Task: estimate the r2SCAN+rVV10 result for the reaction P-O + CH3OH → P-OCH3 + H-O of one molecule with one P-O bond in borophosphosilicate glass with three B and two P to 14 Si (modelled as Si28B6P4O75) (at one 1.57 Å bond picked as typical, with the attacked P bonded to 4 O, and the leaving O to 1 P and 1 Si at an angle of 163° to the bond, in the product) (remark: the glass is a bond-switching model).
Answer: distance from the attacked P to the leaving O 3.44 Å, distance from the attacked P to the molecule's O 1.57 Å, distance from the molecule's O to the transferred H 2.87 Å and distance from the leaving O to the transferred H 0.97 Å

Task: estimate the DFT (r2SCAN) result for the rhombohedral lithium niobate (10-11) surface in R3c (LiNbO3-type structure, 16.9 Å slab, relaxed in the 1×1 cell, a corrugated cut whose sides interlock by 0.60 Å, with O outermost on both sides, on one of the slab's two faces, for the Li atom 0.54 Å below the outermost atom) (remark: may depend on the slab's thickness; the slab may have begun to change phase, so it may depend on the thickness).
Answer: outward displacement from the bulk site 1.43 Å, lateral displacement from the bulk site 1.29 Å, Bader charge 0.90 e and shortest Li-O distance 1.803 Å

Task: estimate the LC-ωPBE-D3(BJ)/SMD//B3LYP-D4 result for the splitting of the silicon model compound SiF3-SiH2OH at the Si-Si bond by HF in water (3 further explicit waters, etchant at 1 mol/L, associative path) (remark: this method missed its lab check).
Answer: Gibbs energy of the reactant complex relative to the separated reactants (25 °C) 22.3 kJ/mol, Gibbs energy of the first transition state relative to the separated reactants (Si-F forms, Si-O forms and H transfer, 25 °C) 53.4 kJ/mol, Gibbs energy of the intermediate relative to the separated reactants (adduct, 25 °C) 33.7 kJ/mol, Gibbs energy of the second transition state relative to the separated reactants (Si-Si breaks and 3 H transfers, 25 °C) 105.0 kJ/mol and Gibbs energy of the product complex relative to the separated reactants (25 °C) -110.9 kJ/mol

Q: What does LAK on r2SCAN geometries give for a Ga atom (bonded to 4 O; to 5 O without the defect; 3.93 Å from the defect) at an O vacancy with one H 2.3 Å away (charge -1; as H on metal; the missing O was bonded to 3 In and 1 Ga; the metals nearest to the vacant site are In at 1.9 Å, In at 1.9 Å, Ga at 2.1 Å, In at 2.6 Å and Ga at 3.6 Å) in glassy InGaZnO4 (remark: such values missed their lab check; a learned potential made the glass; it may ionize in a larger cell; metals trap two of the electrons, and in HSE06 such forms are almost never as stable as charge +1)?
A: The quadrupole coupling C_Q of ⁷¹Ga is 19.5 MHz.

Q: What does hybrid DFT (HSE06) give for Tc on In's site in bixbyite In2O3 in Ia-3 (charge +2, spin 1, on the In site with 6 O at a mean 2.19 Å, about C2 symmetry, nucleus: In with 6 O at 2.15 to 2.34 Å, 3.4 Å from the atom with the most spin, mean of 2 alike) (remark: the isotropic part lacks core polarization)?
A: The isotropic ¹¹⁵In hyperfine coupling a is 57.1 MHz and the axial ¹¹⁵In hyperfine coupling b (A∥ = a + 2b) is 1.79 MHz.

Task: estimate the ωB97X-D3(BJ) result for the reaction of NbI5 with SiH2Cl2 to form Nb(SiHCl2)I4 and HI in the gas phase.
Answer: Nb-I distance (reacting bond in the first reactant) 2.60 Å, Nb-I Mayer bond order (reacting bond in the first reactant) 1.27, Hirshfeld charge on the Nb in the first reactant 0.46 e, H-Si distance (reacting bond in the second reactant) 1.47 Å and H-Si Mayer bond order (reacting bond in the second reactant) 0.94

Q: What does DFT (r2SCAN) give for an O atom (bonded to 2 In and 2 Zn at 1.99 to 2.19 Å) in amorphous In-Ga-Zn oxide (In:Ga:Zn = 1:1:4) (defect-free, quenched sample 5) (remark: such values missed their lab check; a learned potential made the glass)?
A: The quadrupole coupling C_Q of ¹⁷O is 3.30 MHz and the field-gradient asymmetry η is 0.33.

Q: What does hybrid DFT (HSE06) give for Ag on Ga's site in wurtzite GaN in P63mc (charge -1, spin 1/2, about C3v symmetry, nucleus: N with 4 Ga at 1.96 Å, 5.35 Å from the atom with the most spin)?
A: The principal ¹⁴N hyperfine value (smallest in size) is 4.45 MHz, the principal ¹⁴N hyperfine value (middle in size) is 4.45 MHz, the principal ¹⁴N hyperfine value (largest in size) is 5.76 MHz and the core-polarization part of the isotropic ¹⁴N hyperfine coupling is -0.25 MHz.

Task: estimate the optB88-vdW//rev-vdW-DF2 result for the elementary step N2H4* → NH2NH* + H* on the Ru(10-15) surface precovered by 1.2 chd nm⁻² (1.69 nm² cell, chd: 1,3-cyclohexadiene) (remark: the same calculation in rev-vdW-DF2 missed its lab check on clean surfaces' barriers; any barrier to entering the layer is left out).
Answer: energy of the transition state relative to the gas-phase reactant -0.83 eV

Q: What does DFT (LDA) give for t-phase Hf0.75Zr0.25O2 (P42/nmc) with 3.12% Ca (cation-site basis) and 1.56% compensating O vacancies (O-site basis) (stress-free, one quasi-random Hf23Zr8CaO63 cell) (remark: not checked against measurements)?
A: The calculated band gap (counting any defect levels) is 4.14 eV.

Q: What does ωB97M-V/SMD//B3LYP-D4 give for the aqueous cleavage of the Si-H bond of Si(SiH3)2(OH)-H (a cluster model of silicon) by OH⁻ with N(CH3)4⁺ (3 further explicit waters, etchant at 1 mol/L, its parts already together, associative path) (remark: this method missed its lab check; in ωB97M-V/SMD it lies below a neighboring minimum, so is no barrier from that side)?
A: The Gibbs energy of the third transition state relative to the separated reactants (H transfer, 25 °C) is 12.2 kJ/mol.

Task: estimate the TASK result for Ge on Ga's site with added H near the interface of Si3N4 on the polar faces of GaN (3.2 Å into the GaN from interface 1, the Ga face, (0001), of GaN against Si3N4) (remark: one site in one model; shallow levels aren't counted; the passivant doesn't stay bonded at the defect).
Answer: stable charge with the Fermi level at the VBM of GaN 2 e and stable charge with the Fermi level at the CBM of GaN 0.00 e

Task: estimate the PBEsol on r2SCAN geometries result for Bi on Zr's site in amorphous ZrB2 (mean over sites) (remark: not checked against measurements; a learned potential made the glass; sites were chosen for an easy hop of the host's atom).
Answer: binding energy to a neighbouring Zr vacancy (positive if they attract) 0.45 eV, barrier to hop into a neighbouring Zr vacancy 1.00 eV and activation energy of the vacancy hop relative to Zr's own (barrier difference less binding) -1.07 eV

Q: What does rev-vdW-DF2 give for the band of the rock of CH3 bonded to N (the 3rd highest in wavenumber of 3 such; one mode per cell) at the reacting site after the step SiMe3* → SiMe2* + Me* (earlier: SiMe3(NMe2) dissociates at its bond to NMe2) on clean (111) surface of aluminum (1.1 nm² cell) (remark: not checked against measurements; the product may have lower forms)?
A: The infrared intensity (per cell, field normal to the surface) is 0.0 km/mol.

Task: estimate the r2SCAN-D4 on a saddle from the learned potential OrbMol-v2 result for the gas-phase reaction HfCp2Cl2 + Si(NH2)4 → Hf(NHSi(NH2)3)Cp2Cl + HCl (second reactant: a molecular model of an amino group; surface modeled: silicon nitride) (remark: not checked against measurements; DFT didn't confirm this saddle).
Answer: transition-state electronic energy relative to the separated reactants (singlet path) 36.8 kJ/mol

Q: What does r2SCAN+rVV10 on rev-vdW-DF2 geometries give for an ordered monolayer of the alkyne C12H5F17 (R-C≡CH → RCC* + ½ H2, R = 1H,1H,2H,2H-perfluorodecyl) on (111) face of bare iridium (2.24 molecules per nm², 1 per cell) (remark: this kind of calculation missed its lab check; such changes were mostly too negative)?
A: The change in work function on coating is -0.51 eV.

Task: estimate the RPBE on rescaled r2SCAN geometries result for a pair of substitutional Mn and F atoms on the Cu sublattice of cubic copper in Fm-3m (108-site supercell) (remark: the same calculation in r2SCAN missed its lab check on indium's pairs in Cu and Ag).
Answer: binding energy (of the most stable configuration found, positive if they attract) 0.280 eV

Task: estimate the ωB97X-D3(BJ) result for the gas-phase protolysis Co(EtCp)2 + HCOOH → Co(EtCp)(HCOO) + EtCpH (EtCpH: 1-ethylcyclopentadiene) (remark: a ground state's spin is unsure).
Answer: Co-O distance (new bond in the first product) 2.07 Å, Co-O Mayer bond order (new bond in the first product) 0.96 and Hirshfeld charge on the Co in the first product 0.38 e

Q: What does r2SCAN ΔSCF on HSE06 geometries give for a Si atom (bonded to 2 O at 1.63 to 1.65 Å and 2 Si at 2.36 to 2.38 Å; bonded to the added O; 0.4 Å into the Si from the Si/SiO2 interface at the channel's lower face) at a Si dangling bond (backed by two Si and one O) with added OH (charge 0; 0.7 Å into the amorphous SiO2 from the Si/SiO2 interface at the channel's lower face) in a stack of lanthanum-doped HfO2/SiO2 on (001) silicon (remark: atoms' shifts narrowly missed their lab check; one small model of the interface; the frozen core made Si's shifts 12% too large in test molecules)?
A: The core-level Si 2p binding-energy shift (relative to the mean line inside the Si without the defect) is 1.64 eV.

Task: estimate the RPBE//rev-vdW-DF2 result for SiI* + H* ⟶ HI* + Si* over the Si termination of HfSi(210) (axes b < c < a) (remark: not checked against measurements).
Answer: reaction energy (each species adsorbed separately) 0.83 eV

Task: estimate the PBEsol on HSE06 geometries result for Sr on Hf's site next to W on Hf's site in monoclinic HfO2 in P21/c (charge -2, spin 1, about C1 symmetry, nucleus: W with 7 O at 1.95 to 2.24 Å, part of the defect and with the most spin) (remark: transition-metal guests' couplings missed their lab check; the orbital term is left out, and may be large; the isotropic part lacks core polarization).
Answer: axial ¹⁸³W hyperfine coupling b (A∥ = a + 2b) 9.88 MHz

Q: What does PBEsol on HSE06 geometries give for the hafnium-zirconium pair (Hf_{Al}–Zr_{Al}) in wurtzite aluminum nitride in P63mc (charge 0, spin 1, about Cs symmetry, nucleus: Zr with 5 N at 2.09 to 2.79 Å, part of the defect and with the most spin) (remark: the ground state is unsure)?
A: The net spin on the atom (in its Voronoi cell) is 0.708 electrons.

Q: What does r2SCAN+rVV10 give for Re_6/SiO2(101) (α-cristobalite, 2.4 OSiMe3 nm⁻², 2.4 OH nm⁻²) (lowest form found, unreacted with the surface) (remark: this method missed its lab check; an atom lies within the surface; may include a change of the surface itself; includes the cost of raising sunken adatoms to the surface; rests on an intact structure that is metastable against reacting with the surface)?
A: The binding energy per atom against isolated adatoms (positive if bound) is 4.00 eV and the energy to detach one atom as an isolated adatom is 6.74 eV.

Task: estimate the r2SCAN on HSE06 geometries result for oxygen-site sulfur (S_{O}) in monoclinic gallium oxide (charge +1, spin 1/2, on the O site with 3 Ga at a mean 1.91 Å, about C1 symmetry, nucleus: O with 3 Ga at 1.87 to 2.06 Å, 2.54 Å from the atom with the most spin) (remark: this charge is never the stable one).
Answer: quadrupole coupling eQVzz/h of ¹⁷O 3.67 MHz and net spin on the atom (in its Voronoi cell) 0.260 electrons

Q: What does binary-encounter-Bethe (BEB) theory on G0W0 levels//ωB97X-D3(BJ) give for gaseous Mg(O2CH) (name: (formato)magnesium) (remark: not checked against measurements)?
A: The electron-impact ionization rate coefficient (Maxwellian electrons, kT = 2 eV) is 7.1e-16 m³/s, the electron-impact ionization rate coefficient (Maxwellian electrons, kT = 3 eV) is 3.5e-15 m³/s, the electron-impact ionization rate coefficient (Maxwellian electrons, kT = 5 eV) is 1.6e-14 m³/s and the electron-impact ionization rate coefficient (Maxwellian electrons, kT = 10 eV) is 6.4e-14 m³/s.

Q: What does DFT (r2SCAN) give for BAs in F-43m (under a constant hydrostatic tension of 2 GPa, in tension along [100], other stresses relaxed, stress and strain counted from the hydrostatic state)?
A: The true tensile stress (at 30% tensile strain) is 49.3 GPa, the true tensile stress (at 32.5% tensile strain) is 49.4 GPa, the true tensile stress (at 35% tensile strain) is 48.9 GPa and the true tensile stress (at 37.5% tensile strain) is 47.9 GPa.

Q: What does rev-vdW-DF2 give for the reaction Al(N(CH3)2)2(Cp)* → Al(N(CH3)2)(Cp)* + N(CH3)2* on Al/Cu-terminated θ-CuAl2(101) (remark: this method missed its lab check; the surface itself rearranges)?
A: The activation barrier from the adsorbed reactant is 0.39 eV.

Q: What does G0W0@ωB97X-D3(BJ)//ωB97X-D3(BJ) give for gaseous B(O)Me (name: methyloxoboron)?
A: The binding energy of occupied level 1 (counted from the highest, with levels of like energy grouped) is 12.8 eV, the binding energy of occupied level 2 (counted from the highest, with levels of like energy grouped) is 14.3 eV, the binding energy of occupied level 3 (counted from the highest, with levels of like energy grouped) is 15.5 eV and the binding energy of occupied level 4 (counted from the highest, with levels of like energy grouped) is 15.8 eV.

Q: What does DFT (r2SCAN) give for hexagonal silicon in P63/mmc (hexagonal-diamond structure, in shear on (0001) along [1-100], other stresses relaxed)?
A: The true shear stress (at 1.4% shear strain) is 0.76 GPa, the true shear stress (at 3.5% shear strain) is 1.89 GPa, the true shear stress (at 7% shear strain) is 3.76 GPa, the true shear stress (at 10.5% shear strain) is 5.56 GPa, the true shear stress (at 14% shear strain) is 7.22 GPa and the true shear stress (at 17.5% shear strain) is 8.62 GPa.

Q: What does rev-vdW-DF2 give for the reaction SiFCH3* → SiCH3* + F* on Co/Si-terminated CoSi2(110) (remark: not checked against measurements)?
A: The reaction energy (each species adsorbed separately) is -0.19 eV.

Q: What does DFT-PBEsol give for the band of the antisymmetric deformation of CH3 bonded to C (mixed with the scissor of CH2 bonded to C and N; antisymmetric deformation of CH3 bonded to N; 8 modes per cell) at the reacting site after the step Si-H* + Hf(NEtMe)4 → Si-Hf(NEtMe)3* + HNEtMe on H-terminated Si0.5Ge0.5(100)-(2×1) (one H per dimer atom) (1.2 nm² cell) (remark: not checked against measurements; one random arrangement of the alloy; the product may have lower forms; rough, from few k-points)?
A: The infrared intensity (per cell, summed over both in-plane directions) is 110 km/mol.

Q: What does HISS give for interstitial O in amorphous In-Zn oxide (In:Zn = 5:1) (at a site where it rests at charge 0 as a peroxide ion, with O bonded to In at 2.31 Å, In at 2.36 Å, In at 2.42 Å, and O bonded to Zn at 2.06 Å, In at 2.20 Å, In at 2.39 Å, Fermi level at the conduction band minimum, against ½O2) (remark: a learned potential made the glass; not checked against measurements, and a related check on crystals missed; a single hole may be bound too weakly; one site in one model; a lower form of another sort isn't counted)?
A: The formation energy (charge -1) is 0.22 eV.